Computed values

1. PtAgZn$_{2}$ (No. 225): N12 bulk modulus 141 GPa